- SrMn(SeO₃)₂ (P2₁/c): r2SCAN+U single-crystal elastic constant C44 19.9 GPa, single-crystal elastic constant C55 15.0 GPa, single-crystal elastic constant C66 21.6 GPa, single-crystal elastic constant C15 -2.6 GPa, single-crystal elastic constant C25 1.1 GPa, single-crystal elastic constant C35 -11.1 GPa
- C₁₀H₉CdNO₈ (P1̄): r2SCAN+rVV10 single-crystal elastic constant C24 -7.0 GPa, single-crystal elastic constant C25 1.5 GPa, single-crystal elastic constant C26 -6.7 GPa, single-crystal elastic constant C34 -4.3 GPa, single-crystal elastic constant C35 -10.7 GPa, single-crystal elastic constant C36 2.4 GPa
- Sc5Rh4Ga (P4/mmm): r2SCAN single-crystal elastic constant C11 215 GPa, single-crystal elastic constant C12 93.7 GPa, single-crystal elastic constant C13 97.7 GPa, single-crystal elastic constant C33 184 GPa, single-crystal elastic constant C44 60.0 GPa, single-crystal elastic constant C66 60.3 GPa
- Sc2Pd2GaAl3 (Cm): r2SCAN single-crystal elastic constant C11 192 GPa, single-crystal elastic constant C12 73.4 GPa, single-crystal elastic constant C13 73.5 GPa, single-crystal elastic constant C22 197 GPa, single-crystal elastic constant C23 99.3 GPa, single-crystal elastic constant C33 154 GPa
- MgHfPt4Si2 (Amm2): r2SCAN single-crystal elastic constant C44 89.5 GPa, single-crystal elastic constant C55 55.2 GPa, single-crystal elastic constant C66 79.6 GPa
- Pd4PtCu4 (I4/mmm): r2SCAN single-crystal elastic constant C11 280 GPa, single-crystal elastic constant C12 115 GPa, single-crystal elastic constant C13 161 GPa, single-crystal elastic constant C33 211 GPa, single-crystal elastic constant C44 83.6 GPa, single-crystal elastic constant C66 30.3 GPa
- Ba₂Pt₃CuSi₄ (P4̄m2): r2SCAN single-crystal elastic constant C11 167 GPa, single-crystal elastic constant C12 64.5 GPa, single-crystal elastic constant C13 67.4 GPa, single-crystal elastic constant C33 74.8 GPa, single-crystal elastic constant C44 52.5 GPa, single-crystal elastic constant C66 25.4 GPa
- Ba₆Sn₂NF (Fm3̄m): r2SCAN+rVV10 single-crystal elastic constant C11 73.4 GPa, single-crystal elastic constant C12 18.3 GPa, single-crystal elastic constant C44 24.9 GPa
- Ta₃V₃Sb₂ (R32): r2SCAN single-crystal elastic constant C11 299 GPa, single-crystal elastic constant C12 125 GPa, single-crystal elastic constant C13 142 GPa, single-crystal elastic constant C33 290 GPa, single-crystal elastic constant C44 108 GPa, single-crystal elastic constant C14 30.8 GPa
- BaYCuTe₂Se (Cmcm): r2SCAN+rVV10 single-crystal elastic constant C11 89.0 GPa, single-crystal elastic constant C12 33.1 GPa, single-crystal elastic constant C13 21.4 GPa, single-crystal elastic constant C22 70.2 GPa, single-crystal elastic constant C23 31.7 GPa, single-crystal elastic constant C33 104 GPa
- Ag₃SiP₇ (P2₁/m): r2SCAN single-crystal elastic constant C44 31.2 GPa, single-crystal elastic constant C55 25.0 GPa, single-crystal elastic constant C66 53.0 GPa, single-crystal elastic constant C15 13.1 GPa, single-crystal elastic constant C25 -11.8 GPa, single-crystal elastic constant C35 3.2 GPa
- BaVF₇ (P2₁/m): r2SCAN single-crystal elastic constant C11 55.5 GPa, single-crystal elastic constant C12 30.5 GPa, single-crystal elastic constant C13 24.1 GPa, single-crystal elastic constant C22 93.3 GPa, single-crystal elastic constant C23 32.8 GPa, single-crystal elastic constant C33 84.7 GPa